Calculated properties

SnSi₅(010) surface (Imm2), 5.9-Å-thick slab passivated with hydrogen by PBE => CBM depth below vacuum 3.24 eV
Li2GaAlO4 (C2/m), (010) surface, 5.7 Å film by PBE+D3(BJ) => CBM depth below vacuum 3.04 eV
MgCd₂ZnS₂O₂(110) surface (Amm2), 8.7 Å thick film by PBE => CBM depth below vacuum 4.35 eV
monoclinic GeP, 2D sheet, 1-layer by LDA => CBM depth below vacuum 4.25 eV
HfZrO₄(010) surface (Pmmn), 8.9 Å thick film by r2SCAN => CBM depth below vacuum 1.77 eV
Li₂Te, (111) surface slab, about 11 Å thick, with copper in place of the outermost lithium by PW91+U => CBM depth below vacuum 3.75 eV
LiCuS(101) surface (P4₂/mmc), 6.4 Å thick film by PBEsol => CBM depth below vacuum 2.66 eV
3R-MoSSe (R3m), 2D sheet, 1-layer by TPSS (remark: doubtful) => CBM depth below vacuum 3.77 eV
MgSiO3, (100) film, about 12 Å thick (on the ordered crystal's own axes) by PBEsol => CBM depth below vacuum 3.19 eV
rock-salt YN(001) surface (Fm-3m), 9.7 Å thick film by BLYP => CBM depth below vacuum 2.22 eV
Sc₃InN₄(010) surface (P2₁/m), 6.5 Å thick film by SCAN => CBM depth below vacuum 3.15 eV
Al₅GaN₆(10-10) surface (P31m), 9.4 Å thick film by PBEsol => CBM depth below vacuum 3.07 eV
ScAlN2 (P3m1), (11-20) surface, 8.3 Å film by LDA => CBM depth below vacuum 2.46 eV
wurtzite ZnO (P63mc), (10-10) surface, 8.5 Å film by r2SCAN => CBM depth below vacuum 4.47 eV [lab value: electron affinity = 4.6 eV (single crystal, (10-10) face, sputtered and annealed, extrapolated to time zero after annealing, ARUPS)]
PbSe, (001) surface slab, about 9 Å thick, with germanium in place of the outermost lead by WC => CBM depth below vacuum 4.70 eV
TiO₂(10-11) surface (P3₁21), 3.9 Å thick film by PBEsol => CBM depth below vacuum 4.80 eV [lab value: TiO2 (rutile, P42/mnm): electron affinity = 4 eV (single crystal, vacuum-reduced n-type, derived using Au work function 4.9 eV, Au Schottky barrier height)]